Calculated properties

In₄PdCe (Cmcm, orthorhombic) was studied in PBEsol+D3(BJ), where its net magnetic moment equals 0.1 μB/atom.
Within optPBE-vdW, MnNi2Al3 (P4/mmm) is found to have a net magnetic moment of 0.3 μB/atom.
Within HSE06, Hf5Mn4Ru (P4/mmm) is found to have a net magnetic moment of 1.2 μB/atom.
Within HSE06, Ru6Cu2IrCo6 (Cm) (remark: not the ground state) is found to have a net magnetic moment of 1.3 μB/atom.